Simulation summary

| formula | symmetry | case | method | result |
|---|---|---|---|---|
| Li2CdSiSe3Te | Cm, No. 8 | - | HSE06 hybrid DFT | computed bandgap energy 2.33 eV |
| ScZrW4 | F-43m, No. 216 | -2.25% (111) biaxial strain | vdW-DF3-opt2 | mean atomic volume 17.8 A^3/atom |